{"formula": "GaBiO3", "sg": "R3c", "xc": "DFT-r2SCAN", "max. k_t² [%]": 39.6, "piezoelectric charge coefficient d33 along the direction of its maximum [pC/N]": 189.5, "highest longitudinal piezoelectric stress constant [C/m2]": 5.14, "maximum e31,f [C/m2]": 9.05, "g33,max [mV m/N]": 150.2, "maximum energy harvesting figure of merit e31,f²/ε [GPa]": 96.0}
{"formula": "Ca2Rb2Si3O9", "sg": "Pc", "xc": "DFT-r2SCAN", "max. k_t² [%]": 1.5, "piezoelectric charge coefficient d33 along the direction of its maximum [pC/N]": 5.0, "highest longitudinal piezoelectric stress constant [C/m2]": 0.30, "maximum e31,f [C/m2]": 0.39, "g33,max [mV m/N]": 81.4, "maximum energy harvesting figure of merit e31,f²/ε [GPa]": 2.6}
{"formula": "rhombohedral perovskite cesium germanium chloride", "xc": "DFT-r2SCAN", "max. k_t² [%]": 6.6, "piezoelectric charge coefficient d33 along the direction of its maximum [pC/N]": 14.6, "highest longitudinal piezoelectric stress constant [C/m2]": 0.34, "maximum e31,f [C/m2]": 0.08, "g33,max [mV m/N]": 155.2, "maximum energy harvesting figure of merit e31,f²/ε [GPa]": 0.1}
{"formula": "wurtzite magnesium selenide", "xc": "DFT-r2SCAN", "max. k_t² [%]": 4.0, "piezoelectric charge coefficient d33 along the direction of its maximum [pC/N]": 10.1, "highest longitudinal piezoelectric stress constant [C/m2]": 0.45, "maximum e31,f [C/m2]": 0.39, "g33,max [mV m/N]": 146.0, "maximum energy harvesting figure of merit e31,f²/ε [GPa]": 2.4}
{"formula": "cubic sodium thiophosphate", "xc": "DFT-r2SCAN", "max. k_t² [%]": 32.3, "highest longitudinal piezoelectric stress constant [C/m2]": 1.16, "piezoelectric d coefficient for hydrostatic loading [pC/N]": 0.0, "maximum thickness-shear electromechanical coupling coefficient k² [%]": 89.5}
{"formula": "PbNaF3", "sg": "P6_3", "xc": "DFT-r2SCAN", "max. k_t² [%]": 20.0, "piezoelectric charge coefficient d33 along the direction of its maximum [pC/N]": 21.2, "highest longitudinal piezoelectric stress constant [C/m2]": 1.19, "maximum e31,f [C/m2]": 0.70, "g33,max [mV m/N]": 148.4, "maximum energy harvesting figure of merit e31,f²/ε [GPa]": 3.5}
{"formula": "beta-gallium oxyhydroxide", "sg": "Pmn2_1", "xc": "DFT-r2SCAN", "max. k_t² [%]": 11.2, "piezoelectric charge coefficient d33 along the direction of its maximum [pC/N]": 7.8, "highest longitudinal piezoelectric stress constant [C/m2]": 2.00, "maximum e31,f [C/m2]": 1.09, "g33,max [mV m/N]": 60.4, "maximum energy harvesting figure of merit e31,f²/ε [GPa]": 13.0}
{"formula": "CsXeF7", "sg": "P213", "xc": "DFT-r2SCAN", "max. k_t² [%]": 0.4, "piezoelectric charge coefficient d33 along the direction of its maximum [pC/N]": 5.3, "highest longitudinal piezoelectric stress constant [C/m2]": 0.08, "maximum e31,f [C/m2]": 0.08, "g33,max [mV m/N]": 89.9, "maximum energy harvesting figure of merit e31,f²/ε [GPa]": 0.1}
{"formula": "Ta2LiNaO4", "sg": "R3m", "xc": "DFT-r2SCAN", "max. k_t² [%]": 2.3, "piezoelectric charge coefficient d33 along the direction of its maximum [pC/N]": 8.7, "highest longitudinal piezoelectric stress constant [C/m2]": 0.89, "maximum e31,f [C/m2]": 1.11, "g33,max [mV m/N]": 74.2, "maximum energy harvesting figure of merit e31,f²/ε [GPa]": 9.7}
{"formula": "magnesium sulfide (MgS)", "sg": "P6_3mc", "xc": "DFT-r2SCAN", "max. k_t² [%]": 3.8, "piezoelectric charge coefficient d33 along the direction of its maximum [pC/N]": 8.1, "highest longitudinal piezoelectric stress constant [C/m2]": 0.47, "maximum e31,f [C/m2]": 0.41, "g33,max [mV m/N]": 129.0, "maximum energy harvesting figure of merit e31,f²/ε [GPa]": 2.8}
{"formula": "TiPN3", "sg": "Cc", "xc": "DFT-r2SCAN", "max. k_t² [%]": 1.3, "piezoelectric charge coefficient d33 along the direction of its maximum [pC/N]": 4.5, "highest longitudinal piezoelectric stress constant [C/m2]": 0.53, "maximum e31,f [C/m2]": 1.07, "g33,max [mV m/N]": 37.5, "maximum energy harvesting figure of merit e31,f²/ε [GPa]": 10.0}
{"formula": "NbScCa2O6", "sg": "R3", "xc": "DFT-r2SCAN", "max. k_t² [%]": 14.4, "piezoelectric charge coefficient d33 along the direction of its maximum [pC/N]": 18.0, "highest longitudinal piezoelectric stress constant [C/m2]": 2.87, "maximum e31,f [C/m2]": 1.14, "g33,max [mV m/N]": 59.3, "maximum energy harvesting figure of merit e31,f²/ε [GPa]": 4.5}
{"formula": "ferroelectric LiNbO3", "sg": "R3c", "xc": "DFT-r2SCAN", "max. k_t² [%]": 28.5, "piezoelectric charge coefficient d33 along the direction of its maximum [pC/N]": 42.6, "highest longitudinal piezoelectric stress constant [C/m2]": 4.77, "maximum e31,f [C/m2]": 4.57, "g33,max [mV m/N]": 75.3, "maximum energy harvesting figure of merit e31,f²/ε [GPa]": 48.3}
{"formula": "SnCaLi2S4", "sg": "I-42m", "xc": "DFT-r2SCAN", "max. k_t² [%]": 9.6, "piezoelectric charge coefficient d33 along the direction of its maximum [pC/N]": 35.3, "highest longitudinal piezoelectric stress constant [C/m2]": 0.85, "maximum e31,f [C/m2]": 1.60, "g33,max [mV m/N]": 220.9, "maximum energy harvesting figure of merit e31,f²/ε [GPa]": 18.8}
{"formula": "sodium magnesium fluoride (NaMgF3)", "sg": "R3c", "xc": "DFT-r2SCAN", "max. k_t² [%]": 11.4, "piezoelectric charge coefficient d33 along the direction of its maximum [pC/N]": 16.1, "highest longitudinal piezoelectric stress constant [C/m2]": 1.15, "maximum e31,f [C/m2]": 0.79, "g33,max [mV m/N]": 134.7, "maximum energy harvesting figure of merit e31,f²/ε [GPa]": 5.6}
{"formula": "NaBF4", "sg": "I-42m", "xc": "DFT-r2SCAN", "max. k_t² [%]": 1.8, "piezoelectric charge coefficient d33 along the direction of its maximum [pC/N]": 4.9, "highest longitudinal piezoelectric stress constant [C/m2]": 0.20, "maximum e31,f [C/m2]": 0.23, "g33,max [mV m/N]": 125.0, "maximum energy harvesting figure of merit e31,f²/ε [GPa]": 1.5}